Computed values

aqueous-phase [TaO(NH3)(OH)3(H2O)], distorted octahedral, S = 0 by B3LYP-D4/C-PCM with no outer waters → highest ν_harm 3836 cm^-1
C4H6NO4⁻ dissolved in water, singlet, protonated at amine N; ligand, in any protonation state: iminodiacetate by B3LYP-D4/C-PCM with no outer waters → highest ν_harm 3431 cm^-1
aqueous [Au(C2H5NO2)(OH)(H2O)2]²⁺, square planar, singlet, ligand bound by 1 amine N, protonated at carboxyl O; ligand, in any protonation state: glycinate by B3LYP-D4/C-PCM with no outer waters → highest ν_harm 3736 cm^-1
aqueous-phase [HfCl4(H2O)2], singlet octahedral complex by B3LYP-D4/C-PCM with no outer waters → highest ν_harm 3800 cm^-1
aqueous-phase [Mg(SO4)(H2O)5], octahedral, singlet, ligand bound by 1 sulfuryl O; ligand, in any protonation state: sulfate by B3LYP-D4/C-PCM with no outer waters → highest ν_harm 3841 cm^-1
H2S in water, singlet; ligand, in any protonation state: sulfide by B3LYP-D4/C-PCM with no outer waters → highest ν_harm 2672 cm^-1